First-principles data

Cs2YAgF6 [Fm-3m], Au substituting for Ag, 1 in 4; r²SCAN; unit-cell parameter a: 9.245 angstrom; ⟨d⟩ from the doped site to its 6 NNs: 2.468 angstrom; relative variation of the volume per atom: 0.744 %
MgZnTe2 [P3m1], (11-20) surface, 6.6 Å film; HSE06@PBE; electron affinity χ: 3.09 eV
BiSb$_{5}$Ni$_{6}$ [No. 155]; GGA-PBE (remark: doubtful: it includes the strain energy of another functional's geometry); ΔH$_{mix}$ relative to BiNi (P63/mmc) and SbNi (P63/mmc): 3.352 meV/atom
PdNiGeSi [No. 25], (110)-oriented surface, film thickness 4.6 Å; PET-OMat-S (machine-learned potential); E$_{surf}$: 0.68 J m⁻²
NaLiNb$_{2}$O$_{6}$ [No. 146]; GGA-PBEsol; theoretical largest gap near E$_{F}$: 3.196 eV; theoretical gap between the highest occupied and lowest unoccupied levels: 3.196 eV
Ga2SeS, As substituting for Se in a sheet, 1 in 8; GGA-PBE; total spin moment per cell: 1 Bohr magnetons; highest spin moment of any atom: 0.160 Bohr magnetons
HfSn$_{3}$Te$_{8}$, ultrathin sheet; r²SCAN; average nearest-neighbor distance: 2.922 angstrom; thickness excluding van der Waals radii: 3.549 angstrom; unit-cell parameter a: 4.016 angstrom; unit-cell parameter b: 14.52 angstrom; average bond length from Te to its 3 closest atoms: 2.943 angstrom
WSTe [P-3m1], sheet, 5 layers; HSE06@PBE; theoretical direct band gap: 2.009 eV
SbNbS$_{4}$ [No. 187], molybdenum dopant on a niobium site (MoNb), site fraction 1/4; GGA-PBE (remark: doubtful: it includes the strain energy of another functional's geometry); substitution energy: 0.85 eV
Al$_{2}$Ga$_{4}$P$_{3}$As$_{3}$ [No. 1], neutral phosphorus-on-gallium antisite (PGa) (site 2 of 4), periodic cell with 36 atoms; LDA (remark: doubtful); theoretical largest gap near E$_{F}$: 0.265 eV
Mo2SSe3 [P-6m2], neutral Se-on-Mo antisite (site 2 of 3), 36-atom cell; r2SCAN+D3(BJ); average outward relaxation of the first-neighbor shell around the defect: 0.198 angstrom; maximum host-atom displacement Δr$_{max}$: 0.258 angstrom
Ba$_{2}$CaPbO [No. 123]; GGA-PBEsol; volumetric mass density: 6.111 g/cm3; average nearest-neighbor distance: 2.803 angstrom; unit-cell parameter a: 5.476 angstrom; c lattice constant: 4.874 angstrom; average bond length from Ba to its 2 closest atoms: 2.738 angstrom; average bond length from Ca to its 2 closest atoms: 2.437 angstrom